First-principles data

formula, case, method, remark, share of sites most stable in charge state 0 [%], share of sites most stable in charge state +2 [%]
O vacancy in amorphous In–Sb–O with a cation ratio In:Sb of 5:1, "10 electron-trapping sites sampled, Fermi level at the CBM", DD-PBE0, a learned potential made the glass; not checked against measurements, 50, 50